First-principles data

Gold substituting for silicon (Au_Si) in 4H-silicon carbide [P63mc, hexagonal] (4H polytype, hexagonal (h) Si site, neutral, 3 unpaired electrons) was studied in HSE06 (partly with r2SCAN force constants) + T-matrix (remark: not checked against measurements; leaves out scattering by the defect's spin or reorientation; from a small supercell, whose images affect the defect strongly), where its resonant frequency of phonon–defect scattering equals 3.0 THz.
vacant O site in amorphous In–Ga–Zn oxide (In:Ga:Zn = 1:1:2) (162-atom sample no. 5, Fermi level at the conduction band minimum, against ½O2) was studied in HSE06 (relaxed in HSE06) (remark: a learned potential made the glass; not checked against measurements), where its E_form,min + E_mig (long-range), charge +2 equals 4.15 eV.
A surface O atom (bonded to 2 Si; 0.1 Å below the surface's top heavy atom; one of 21 alike) of bare α-quartz SiO2(0001), closed by siloxane bridges was studied in r2SCAN on r2SCAN+rVV10 geometries, where its Bader charge on O in the ground state equals -1.60 e, its QTAIM charge of O in the presence of the core hole, including the hole's charge equals -0.88 e and its difference between the highest and lowest initial-state O 1s shifts of like atoms equals 0.14 eV.
An H atom (of a hydroxyl; nearest O at 0.998 and 1.73 Å; its O has Ga at 2.15 Å (which has 6 O), In at 2.26 Å (5 O), In at 2.40 Å (5 O)) at interstitial H (charge -1; as a hydroxyl; nearest metals Ga at 2.4 Å, Zn at 2.6 Å, In at 2.7 Å, Ga at 2.8 Å and In at 2.9 Å) in amorphous 3:2:1 indium-gallium-zinc oxide was studied in LAK on r2SCAN geometries (remark: such values missed their lab check, which had only other elements; a learned potential made the glass; it may ionize in a larger cell; metals trap two of the electrons, and in HSE06 such forms are almost never as stable as charge +1), where its ²H QCC (C_Q) equals 0.197 MHz and its asymmetry parameter η of the electric field gradient tensor equals 0.01.